r2SCAN+D3(BJ)-ATM run on Al3In2PAs4 in I-4m2, tetragonal, neutral interstitial As, 30-atom cell, μi = μi(pure element) (remark: doubtful: it includes the strain energy of another functional's geometry) finished: formation energy = 2.91 eV
rev-vdW-DF2 run on MoWS3Te in R3m, rhombohedral, neutral S-on-Mo antisite defect, 24-atom cell, μi = μi(pure element) (remark: doubtful: it includes the strain energy of another functional's geometry) finished: formation energy = 4.10 eV
MACE-MPA-0 (machine-learned potential) run on In5Ga2As2Sb5 in R3m, neutral Sb vacancy (site 2 of 5), 42-atom cell, from the pure elements finished: formation energy = 1.78 eV
r2SCAN+rVV10 run on PtHf3S4Se4 in Cm, monoclinic, neutral S monovacancy (site 1 of 4), 24-atom cell, μi = μi(pure element) (remark: doubtful: it includes the strain energy of another functional's geometry) finished: formation energy = 1.97 eV
HSE run on Bi4Sc5Te in I4/m, tetragonal, neutral Sc monovacancy (next to 5 Bi and 1 Te), 30-atom cell, μi = μi(pure element) (remark: doubtful: it includes the strain energy of another functional's geometry) finished: formation energy = 1.79 eV
r²SCAN run on Cr2CaSrO8 in I-4m2, tetragonal, neutral O monovacancy (site 1 of 2), 36-atom cell, μi = μi(pure element) finished: formation energy = 3.57 eV
r²SCAN run on Nb3Ta3AsP5 in P1, triclinic, neutral Ta monovacancy (next to 4 As and 2 P), 48-atom cell, μi = μi(pure element) finished: formation energy = 3.62 eV
MACE-MPA-0 (machine-learned potential) run on kagome metal potassium vanadium antimonide, neutral Sb monovacancy (6-fold site), 27-atom cell, μi = μi(pure element) finished: formation energy = 3.12 eV
GGA-PBEsol run on AgGeAsO5 in C2/c, monoclinic, neutral Ge monovacancy, 32-atom cell, μi = μi(pure element) finished: formation energy = 7.19 eV
GGA-PBEsol run on Se in P212121, neutral Se vacancy (site 4 of 4), 32-atom cell, from the pure elements (remark: doubtful: it includes the strain energy of another functional's geometry) finished: formation energy = 0.16 eV
BEEF-vdW run on Ni5Ir in P-62m, hexagonal, neutral Ni monovacancy (next to 3 Ir and 9 Ni), supercell of 36 atoms, under iridium-rich conditions (remark: doubtful: it includes the strain energy of another functional's geometry) finished: formation energy = 1.30 eV
GGA-PBEsol run on TiBaAs2O8 in P-3, trigonal, neutral As monovacancy, 36-atom cell, μi = μi(pure element) finished: formation energy = 6.94 eV
GGA-PBEsol run on Au4GeBi2 in P21/m, monoclinic, neutral Bi monovacancy (next to 6 Au and 1 Ge), 28-atom cell, μi = μi(pure element) finished: formation energy = 1.03 eV
GGA-PBEsol run on Al2Ga6P3As5 in Pm, monoclinic, neutral As monovacancy (site 1 of 5), 32-atom cell, μi = μi(pure element) finished: formation energy = 2.98 eV
HSE run on Cu2K3O4 in Cmcm, orthorhombic, neutral K monovacancy (6-fold site), 36-atom cell, μi = μi(pure element) finished: formation energy = 2.21 eV
optPBE-vdW run on orthorhombic lanthanum manganite, neutral La monovacancy, 40-atom cell, μi = μi(pure element) (remark: doubtful: it includes the strain energy of another functional's geometry) finished: formation energy = 6.39 eV